At the r2SCAN meta-GGA level, Os3Al4Si (P4/mmm) shows a calculated VBM–CBM gap of 0.0 eV.

At the r²SCAN+U level, KU4O9(OH)3 (R3) shows a calculated VBM–CBM gap of 2.4 eV.

According to HSE06 hybrid DFT, HoNaRb2F6 (I4/m) (remark: 4f levels left out) has a calculated VBM–CBM gap of 9.0 eV.

According to DD-r²SCANH with spin-orbit coupling, Zn3S2O11Te (P1) has a calculated VBM–CBM gap of 7.7 eV.

According to HSE06 hybrid DFT, TlF (Cmcm) has a calculated VBM–CBM gap of 2.9 eV.

At the r2SCAN meta-GGA level, μ-Fe7W6 shows a calculated VBM–CBM gap of 0.0 eV.

At the HSEsol level, TlNaSe2 (I4/mcm) shows a calculated VBM–CBM gap of 1.6 eV.

According to r²SCAN+rVV10, PtLi2S2 (Immm) has a calculated VBM–CBM gap of 1.2 eV.

Measurements on Al0.5In0.5N (alloy, wurtzite, P63mc) find an optical gap of 2.56 eV (film, sputtered on sapphire, degenerate n-type 10^20-10^21 cm-3, Burstein-Moss shifted). At the HSE06 hybrid DFT level, InAlN2 (I-42d) shows a calculated VBM–CBM gap of 2.5 eV.

According to r2SCAN meta-GGA, Li3SbO4 (C2/m) has a calculated VBM–CBM gap of 3.5 eV.

At the r2SCAN meta-GGA level, YSmSb (I4/mmm) (remark: 4f levels left out) shows a calculated VBM–CBM gap of 0.0 eV.

According to r²SCAN+D4, SiI2ClF5 (Cm) has a calculated VBM–CBM gap of 1.8 eV.